First-principles data

crystal, case, theory, remark, intrinsic activation energy (adsorbed state to transition state) [eV], ΔE‡ relative to separated reactants [eV], reverse barrier from the adsorbed products [eV], overall energy barrier including desorption (largest rise from any state to a subsequent one) [eV]
"4H-SiC(0001), with one H on each top Si atom", "reaction Si-H* + ZnEt2 → Si-ZnEt* + C2H6 (ligand exchange on a hydrogen-ended surface), 0.98 nm² cell", rev-vdW-DF2//r2SCAN+rVV10, not checked against measurements; on the hexagonally stacked one of this polytype's two terraces, 1.68, 1.29, 2.28, 1.68